Simulation summary

BaAgZn in P6_3/mmc / r2SCAN / density of states at the Fermi energy 0.70 per eV per atom
MgPd2Bi in P4/mmm / r2SCAN / density of states at the Fermi energy 0.36 per eV per atom
V2CrSi in Ama2 / r2SCAN / density of states at the Fermi energy 0.46 per eV per atom
La4AuAsSe2 in P2/m / r²SCAN+rVV10 / density of states at the Fermi energy 0.69 per eV per atom
Ta6Fe7 in R-3m / r2SCAN / density of states at the Fermi energy 0.78 per eV per atom
La2TaVN5 in P21 / r2SCAN / density of states at the Fermi energy 0.088 per eV per atom
ZrCoGa in P-62m / r2SCAN / density of states at the Fermi energy 0.46 per eV per atom
Sr2GeSi2 in C2/m / r2SCAN / density of states at the Fermi energy 0.39 per eV per atom
TaFeRuGe in F-43m / r2SCAN / density of states at the Fermi energy 0.30 per eV per atom
YMg11Zn in C2/m / r2SCAN / density of states at the Fermi energy 0.36 per eV per atom
Cs4Sc6CCl13 in I4_1/amd / r²SCAN+rVV10 / density of states at the Fermi energy 0.27 per eV per atom
LaCu2Zn5 in Immm / r2SCAN / density of states at the Fermi energy 0.46 per eV per atom
Sc6P2OS3 in C2/m / r2SCAN / density of states at the Fermi energy 0.32 per eV per atom
YV2Ga4 in I4/mmm / r2SCAN / density of states at the Fermi energy 0.51 per eV per atom
CrFeAlB2 in Amm2 / r2SCAN / density of states at the Fermi energy 0.15 per eV per atom
Ni2AsTe in P-6m2 / r2SCAN / density of states at the Fermi energy 0.61 per eV per atom
Mg2Pd5GaSi2 in P4/mbm / r2SCAN / density of states at the Fermi energy 0.31 per eV per atom
CaLa2Pd4Al3 in P-4m2 / r2SCAN / density of states at the Fermi energy 0.73 per eV per atom
Ba4Ag3Ga in Pmm2 / r2SCAN / density of states at the Fermi energy 0.65 per eV per atom
Sc2Co4Ga3 in Cmce / r2SCAN / density of states at the Fermi energy 0.48 per eV per atom
TaNb2Rh3 in P4/mmm / r2SCAN / density of states at the Fermi energy 0.76 per eV per atom
YScFe4B4 in P4/mmm / r2SCAN / density of states at the Fermi energy 0.34 per eV per atom
PdGaSb in F-43m / r2SCAN / density of states at the Fermi energy 0.32 per eV per atom
RbNi(CO3)2 in C2/c / r²SCAN+U / density of states at the Fermi energy 0.46 per eV per atom